## Sr2TiNbO6 in I4/m
AM05 results
ΔEf: -3.16 eV/atom

## SnPtTe4 in Imma
DFT-PBEsol results
ΔEf: -0.21 eV/atom

## Ga6As5Sb in R3
r2SCAN+D3(BJ) results
remark: doubtful: it includes the strain energy of another functional's geometry
ΔEf: -0.38 eV/atom

## MoReS4 in C2/m
PBE+D3(BJ) results
ΔEf: -0.73 eV/atom

## WMo3Te3S2Se3 in Pm
PET-OMAD-S (machine-learned potential) results
remark: doubtful: it includes the strain energy of another functional's geometry
ΔEf: -0.55 eV/atom

## WSi3C4 in P-43m
PET-OMat-S (machine-learned potential) results
ΔEf: 0.20 eV/atom

## Zr3CN in R3c
PET-MAD-S 1.6 (machine-learned potential) results
ΔEf: -1.27 eV/atom

## MgZn2O3 in C2/m
SevenNet-l3i5 (machine-learned potential) results
ΔEf: -1.77 eV/atom

## CdMn3Te4 in P-3m1
DFT-PBE results
remark: not the ground state
ΔEf: -0.10 eV/atom

## ThCr2Si2-type SrCo2P2 in I4/mmm
DFT-PBEsol results
ΔEf: -0.89 eV/atom

## SnGe3 in R3m
MACE-MPA-0 (machine-learned potential) results
ΔEf: 0.04 eV/atom

## Cd2SbPS6 in Cm
PBEsol+D3(BJ) results
remark: doubtful: it includes the strain energy of another functional's geometry
ΔEf: -0.38 eV/atom

## SnSi4C5 in Imm2
PET-OMAD-S (machine-learned potential) results
ΔEf: -0.01 eV/atom

## In3AlAsP2Sb in Ima2
DFT-PBE results
ΔEf: -0.25 eV/atom

## HfZr2SnSe8 in C2/m, 2D slab, 1 layer
r2SCAN+rVV10 results
ΔEf: -1.19 eV/atom

## TaMoSe4 in Pmmn, 2D slab, 1 layer
PET-OMAD-S (machine-learned potential) results
remark: doubtful: it includes the strain energy of another functional's geometry
ΔEf: -0.77 eV/atom

## NiSi in Pmmn
DFT-PBE results
remark: doubtful: it includes the strain energy of another functional's geometry
ΔEf: -0.44 eV/atom
experimental value: NiSi (Pnma): formation enthalpy -85.3 kJ/mol (298 K)

## Ni2AgIn in P-6m2
DFT-PBEsol results
ΔEf: 0.08 eV/atom

## Ta3W3Al2 in R32
AM05 results
remark: doubtful: it includes the strain energy of another functional's geometry
ΔEf: -0.11 eV/atom

## GeAs, sheet
DFT-PBE results
ΔEf: -0.04 eV/atom

## K2NO8I in I-4m2
DFT-PBE results
remark: doubtful
ΔEf: -0.32 eV/atom

## BaSrHf2O6 in Cmmm
SevenNet-0+D3(BJ) (machine-learned potential) results
ΔEf: -3.50 eV/atom

## SnSi2Ge3 in Pmn21
SevenNet-l3i5 (machine-learned potential) results
ΔEf: 0.05 eV/atom

## Al4SbPAs2 in Pm
WC results
remark: doubtful: it includes the strain energy of another functional's geometry
ΔEf: -0.37 eV/atom

## InGa2Al3P6 in P31m
PBE+D3(BJ) results
remark: doubtful: it includes the strain energy of another functional's geometry
ΔEf: -0.44 eV/atom

## GeTe (germanium monotelluride) in P63/mmc
PW91 results
remark: doubtful: it includes the strain energy of another functional's geometry
ΔEf: -0.01 eV/atom
experimental value: GeTe (R3m): formation enthalpy -33.4 kJ/mol (298 K)

## Ta4Nb4C7P in Imm2
rev-vdW-DF2 results
remark: doubtful: it includes the strain energy of another functional's geometry
ΔEf: -0.27 eV/atom

## MoCoSi in Pnma
revPBE results
remark: doubtful: it includes the strain energy of another functional's geometry
ΔEf: -0.45 eV/atom

## Ge5S2Te3 in Cm
PET-OMAD-S (machine-learned potential) results
ΔEf: -0.15 eV/atom

## CsKNa2 in P4/mmm
DFT-PBEsol results
ΔEf: 0.03 eV/atom

## HfZrTi2O8 in C222
DFT-PBEsol results
ΔEf: -3.35 eV/atom

## NbWSe4 in Cm, 2D slab, 1 layer
DFT-PBE results
remark: doubtful: it includes the strain energy of another functional's geometry
ΔEf: -0.68 eV/atom